[DFT-LDA] MgHgSe2 (P3m1): elastic constant C33 = 79.54 GPa, elastic constant C44 = 11.71 GPa
[PBE+D3] 4H-SiC (P63mc), relaxed from P63mc: elastic constant C33 = 542.3 GPa, elastic constant C44 = 160.6 GPa, Poisson's ratio (Hill average) = 0.164, Vickers hardness (empirical estimate) = 28.56 GPa, longitudinal speed of sound in a polycrystal = 12.12 km/s, transverse speed of sound in a polycrystal = 7.685 km/s; vs measured: C33 = 565 GPa (hexagonal (4H, 6H), single crystal, one value given for both 4H and 6H), C44 = 169 GPa (hexagonal (4H, 6H), single crystal, one value given for both 4H and 6H), Poisson's ratio = 0.14 (4H, single crystal, 298 K), Knoop hardness = 24.47 GPa (4-layer polytype, ceramic, 300 g load, mixed 4H/6H, powder with 0.22 wt% O), longitudinal speed of sound = 13.5 km/s (4H); SiC (phase not stated): transverse speed of sound = 7.49 km/s
[DFT (PBEsol)] Li2VNbO6 (R-3): elastic constant C33 = 291.9 GPa, elastic constant C44 = 106.6 GPa, Poisson's ratio (Hill average) = 0.218, longitudinal speed of sound in a polycrystal = 8.161 km/s, transverse speed of sound in a polycrystal = 4.900 km/s, elastic Debye temperature = 754.1 K
[GFN1-xTB (tight binding)] TaMo3S8 (P-6m2): elastic constant C33 = 86.58 GPa, elastic constant C44 = 6.51 GPa, Poisson's ratio (Hill average) = 0.312